At the r2SCAN-L level, CoNiGeSi3 in R3m shows a calculated bandgap energy of 0.0 eV.
At the r2SCAN meta-GGA level, Fe2AgGa3 in P4/mmm, tetragonal (ISPIN = 1) shows an electronic density of states near the Fermi level (within about 0.4 eV) of 0.857 states/eV per atom.
According to rVV10, VNi2Te6 in C2/m, monoclinic has a magnetic moment per atom of 0.2 μB per atom.
At the DD-RSH-CAM level, CTe2 (carbon ditelluride) in P42/mnm, tetragonal shows a calculated bandgap energy of 1.5 eV.
According to DFT (PBEsol), a sheet of CdBr2 (cadmium bromide) has a lowest optical-branch frequency at the BZ center (negative for an imaginary mode) of 75.47 cm^-1.
According to r2SCAN meta-GGA, RuCoIr6 in P4/mmm, tetragonal (P = 2.5 GPa) has an electronic density of states near the Fermi level (within about 0.2 eV) of 1.075 states/eV per atom.
According to DFT (PBEsol), Rb2TlCl5 in I4mm has a median of the optical transition energies of 8.033 eV.
According to HSE06 hybrid DFT, Pt2VS6 in C2/m, monoclinic has a magnetic moment per atom of 0.1 μB per atom.
According to r2SCAN-L, V2S3 (vanadium(III) sulfide) in R-3c, rhombohedral has an electronic density of states near the Fermi level (within about 0.2 eV) of 0.708 states/eV per atom.
At the DFT (PBEsol) level, Sr2Cu6Sn in C2/m, monoclinic shows an enthalpy of formation of -0.1 eV per atom.
According to DFT (PBEsol), AgCuHgSiS4 in I-4, tetragonal has an atomic volume of 20 Å³ per atom.
At the HSE06 hybrid DFT level, Co4IrNiAl6 in P4mm, tetragonal shows a calculated bandgap energy of 0.0 eV.
According to r2SCAN meta-GGA, ordered Sn0.5Ge0.5Se in Pmmm, orthorhombic has a calculated bandgap energy of 0.0 eV.
According to r2SCAN+D4+SOC, C8H8Br4 in P21/c (+0.75% biaxial strain in the (001) plane) has a calculated direct band gap of 3.688 eV.
At the r2SCAN meta-GGA level, Sn6GeC5 in P3m1, trigonal shows an electronic density of states near the Fermi level (within about 0.4 eV) of 0.286 states/eV per atom.
According to HSE06 hybrid DFT, cubic perovskite potassium manganese chloride (P = 4 GPa) has a calculated bandgap energy of 5.6 eV.